Computed values

When a Ca3Mg3AlSi2(11-21) slab (P-62m, #189) is calculated with r2SCAN (remark: on the CaSi side of (11−21), nearest to Mg and Si), the H2 dissociated-state energy with the fragments next to each other (r2SCAN meta-GGA) is -1.26 eV.
We ran r2SCAN on a NiB(111) slab (Cmcm, #63) (remark: on (111), nearest to B) and found that its H2 dissociated-state energy with the fragments next to each other (r2SCAN meta-GGA) is -0.79 eV.